DFT results

VSSe [P3m1], +2% (0001) biaxial strain by LDA -> magnetic moment 0.21 μ_B/atom